Calculated properties

[ωB97M-V/SMD//B3LYP-D4 with 12 explicit outer waters plus a DLPNO-CCSD(T) correction found without them] [Co(H2O)6]^3+ + C3H3N2^- <=> [Co(C3H4N2)(OH)(H2O)4]^2+ + H2O (aqueous), ligand, in any protonation state: pyrazole (remark: the same calculation in ωB97M-V/SMD missed its lab check; the method's mean absolute error on like measurements is 2.3 log units): log10 of the stability constant at 25 °C = 22.3
[ωB97M-V/SMD//B3LYP-D4 with 12 explicit outer waters] the aqueous equilibrium [Ru(H2O)6]³⁺ + HO2⁻ ⇌ [Ru(HO2)(H2O)5]²⁺ + H2O, ligand, in any protonation state: peroxide (remark: this method missed its lab check; the method's mean absolute error on like measurements is 1.8 log units): log10 of the stability constant at 25 °C = 13.6, ΔG°_rxn(25 °C) = -77.8 kJ mol⁻¹
[PBE0-D3(BJ)/SMD//B3LYP-D4 with 12 explicit outer waters] [Fe(H2O)6]^3+ + CHN4^- <=> [Fe(CH2N4)(OH)(H2O)4]^2+ + H2O (aqueous), ligand, in any protonation state: tetrazolate (remark: the same calculation in ωB97M-V/SMD missed its lab check; the method's mean absolute error on like measurements is 2.2 log units): log10 of the stability constant at 25 °C = 2.3
[ωB97M-V/SMD//B3LYP-D4 with 12 explicit outer waters] solution-phase equilibrium SO4²⁻ + [Ca(H2O)8]²⁺ ⇌ [Ca(SO4)(H2O)5]⁰ + 3 H2O (solvent: water), ligand, in any protonation state: sulfate (remark: this method missed its lab check; the method's mean absolute error on like measurements is 1.8 log units): log10 of the stability constant at 25 °C = 2.1, ΔG°_rxn(25 °C) = -11.8 kJ mol⁻¹
[ωB97M-V/C-PCM//B3LYP-D4 with no outer waters] formation of [Ru(C7H4O3)(H2O)4]⁺ from [Ru(H2O)6]³⁺ and C7H4O3²⁻ in aqueous solution with release of 2 H2O, ligand, in any protonation state: salicylate (remark: the same calculation in ωB97M-V/SMD missed its lab check): log10 of the stability constant at 25 °C = 55.2
[ωB97M-V/SMD//B3LYP-D4 with no outer waters] formation of [Fe(H2P2O7)(H2O)4]⁺ from [Fe(H2O)6]³⁺ and H2P2O7²⁻ in aqueous solution with release of 2 H2O, ligand, in any protonation state: pyrophosphate (remark: this method missed its lab check; the method's mean absolute error on like measurements is 8.1 log units): log10 of the stability constant at 25 °C = 23.6, ΔG°_rxn(25 °C) = -134.6 kJ mol⁻¹
[DLPNO-CCSD(T)/CBS//B3LYP-D4 plus ωB97M-V/SMD solvation with no outer waters] [SnCl3(H2O)3]⁺(aq) + Cl⁻(aq) ⇌ [SnCl4(H2O)2](aq) + H2O (remark: the same calculation in ωB97M-V/SMD missed its lab check; the method's mean absolute error on like measurements is 9.5 log units): log10 of the stability constant at 25 °C = 14.5
[r2SCAN-D4/SMD//B3LYP-D4 with 12 explicit outer waters] aqueous equilibrium [Al(H2O)6]³⁺ + C6H5O7³⁻ ⇌ [Al(C6H5O7)(H2O)3] + 3 H2O, ligand, in any protonation state: citrate (remark: the same calculation in ωB97M-V/SMD missed its lab check; the method's mean absolute error on like measurements is 1.9 log units): log10 of the stability constant at 25 °C = 16.4
[PBE0-D3(BJ)/SMD//B3LYP-D4 with no outer waters] binding of the CH2N5⁻ anion to [Sn(H2O)5]²⁺ yielding [Sn(CH3N5)(OH)(H2O)2]⁺ + 2 H2O in water, ligand, in any protonation state: 5-aminotetrazolate (remark: the same calculation in ωB97M-V/SMD missed its lab check; the method's mean absolute error on like measurements is 8.8 log units): log10 of the stability constant at 25 °C = 12.6
[ωB97M-V/C-PCM//B3LYP-D4 with no outer waters] reaction [Al(H2O)6]³⁺ + C2H6O2 ⇌ [Al(C2H6O2)(H2O)5]³⁺ + H2O in aqueous solution, ligand, in any protonation state: ethylene glycol (remark: the same calculation in ωB97M-V/SMD missed its lab check): log10 of the stability constant at 25 °C = 2.1
[DLPNO-CCSD(T)/CBS//B3LYP-D4 plus ωB97M-V/SMD solvation with no outer waters] the aqueous equilibrium [Ga(H2O)6]³⁺ + C3H4N2 ⇌ [Ga(C3H4N2)(H2O)5]³⁺ + H2O, ligand, in any protonation state: imidazole (remark: the same calculation in ωB97M-V/SMD missed its lab check; the method's mean absolute error on like measurements is 9.5 log units): log10 of the stability constant at 25 °C = 6.8
[ωB97M-V/SMD//B3LYP-D4 with 12 explicit outer waters] C2H2N3⁻ binding to [Cu(H2O)4]⁺ in water to give [Cu(C2H2N3)(H2O)2] with release of 2 H2O, ligand, in any protonation state: 1,2,3-triazole (remark: this method missed its lab check; the method's mean absolute error on like measurements is 1.8 log units): log10 of the stability constant at 25 °C = 9.0, ΔG°_rxn(25 °C) = -51.2 kJ mol⁻¹
[r2SCAN-D4/SMD//B3LYP-D4 with no outer waters] [Zn(NH3)3(H2O)3]²⁺ + NH3 = [Zn(NH3)4]²⁺ + 3 H2O (aqueous) (remark: the same calculation in ωB97M-V/SMD missed its lab check; the method's mean absolute error on like measurements is 8.8 log units): log10 of the stability constant at 25 °C = 7.8
[r2SCAN-D4/SMD//B3LYP-D4 with 12 explicit outer waters] binding of the C2H4NO2⁻ anion to [Sr(H2O)9]²⁺ yielding [Sr(C2H4NO2)(H2O)7]⁺ + 2 H2O in water, ligand, in any protonation state: glycinate (remark: the same calculation in ωB97M-V/SMD missed its lab check; the method's mean absolute error on like measurements is 1.9 log units): log10 of the stability constant at 25 °C = -3.2
[r2SCAN-D4/SMD//B3LYP-D4 with no outer waters] C6H4N3⁻ binding to [Ag(H2O)5]⁺ in water to give [Ag(C6H4N3)(H2O)] with release of 4 H2O, ligand, in any protonation state: benzotriazole (remark: the same calculation in ωB97M-V/SMD missed its lab check; the method's mean absolute error on like measurements is 8.8 log units; a structure keeps a stray imaginary mode): log10 of the stability constant at 25 °C = 11.2
[ωB97M-V/SMD//B3LYP-D4 with no outer waters] reaction [Co(H2O)6]²⁺ + C4H4O4²⁻ ⇌ [Co(C4H4O4)(H2O)5] + H2O in aqueous solution, ligand, in any protonation state: succinate (remark: this method missed its lab check; the method's mean absolute error on like measurements is 8.1 log units): log10 of the stability constant at 25 °C = 13.0, ΔG°_rxn(25 °C) = -74.0 kJ mol⁻¹
[r2SCAN-D4/SMD//B3LYP-D4 with no outer waters] aqueous complex formation ([Co(H2O)6]^2+ + C4H4NO2^- = [Co(C4H4NO2)(H2O)5]^+ + H2O), ligand, in any protonation state: succinimidate (remark: the same calculation in ωB97M-V/SMD missed its lab check; the method's mean absolute error on like measurements is 8.8 log units): log10 of the stability constant at 25 °C = 11.0
[r2SCAN-D4/SMD//B3LYP-D4 with 12 explicit outer waters] reaction [In(H2O)6]³⁺ + C2H3N3 ⇌ [In(C2H3N3)(H2O)5]³⁺ + H2O in aqueous solution, ligand, in any protonation state: 1,2,4-triazole (remark: the same calculation in ωB97M-V/SMD missed its lab check; the method's mean absolute error on like measurements is 1.9 log units; a structure keeps a stray imaginary mode): log10 of the stability constant at 25 °C = 1.7
[r2SCAN-D4/SMD//B3LYP-D4 with no outer waters] reaction [Pd(H2O)4]²⁺ + SO4²⁻ ⇌ [Pd(SO4)(H2O)3] + H2O in aqueous solution, ligand, in any protonation state: sulfate (remark: the same calculation in ωB97M-V/SMD missed its lab check; the method's mean absolute error on like measurements is 8.8 log units): log10 of the stability constant at 25 °C = 18.6
[PBE0-D3(BJ)/SMD//B3LYP-D4 with no outer waters] reaction [Cu(H2O)4]⁺ + SO3²⁻ ⇌ [Cu(SO3)(H2O)]⁻ + 3 H2O in aqueous solution, ligand, in any protonation state: sulfite (remark: the same calculation in ωB97M-V/SMD missed its lab check; the method's mean absolute error on like measurements is 8.8 log units): log10 of the stability constant at 25 °C = 16.8
[ωB97M-V/C-PCM//B3LYP-D4 with no outer waters] aqueous association reaction BiCl2(H2O)6⁺ + Cl⁻ = BiCl3(H2O)3⁰ + 3 H2O (remark: the same calculation in ωB97M-V/SMD missed its lab check): log10 of the stability constant at 25 °C = 7.3
[r2SCAN-D4/SMD//B3LYP-D4 with no outer waters] the aqueous equilibrium [Ni(H2O)6]²⁺ + C6H5O3⁻ ⇌ [Ni(C6H5O3)(H2O)4]⁺ + 2 H2O, ligand, in any protonation state: maltolate (remark: the same calculation in ωB97M-V/SMD missed its lab check; the method's mean absolute error on like measurements is 8.8 log units): log10 of the stability constant at 25 °C = 16.2
[ωB97M-V/C-PCM//B3LYP-D4 with no outer waters] reaction [Mo(H2O)6]³⁺ + NH3 ⇌ [Mo(NH3)(H2O)5]³⁺ + H2O in aqueous solution (remark: the same calculation in ωB97M-V/SMD missed its lab check): log10 of the stability constant at 25 °C = 9.6
[DLPNO-CCSD(T)/CBS//B3LYP-D4 plus ωB97M-V/SMD solvation with no outer waters] [Al(H2O)6]^3+ + C5H8NO2^- <=> [Al(C5H9NO2)(OH)(H2O)4]^2+ + H2O (aqueous), ligand, in any protonation state: L-prolinate (remark: the same calculation in ωB97M-V/SMD missed its lab check; the method's mean absolute error on like measurements is 9.5 log units): log10 of the stability constant at 25 °C = 20.2